First-principles data

- amorphous InGaZnO4, O atom (bonded to 1 In, 1 Ga and 1 Zn; 3.09 Å from the defect) at interstitial H (charge +1; as a hydroxyl; nearest metals Zn at 2.3 Å, In at 2.5 Å, In at 2.6 Å, Ga at 2.8 Å and Zn at 3.0 Å): r²SCAN (remark: such values missed their lab check; a learned potential made the glass) ¹⁷O quadrupolar coupling constant C_Q 5.30 MHz, asymmetry η_Q of the quadrupole coupling tensor 0.81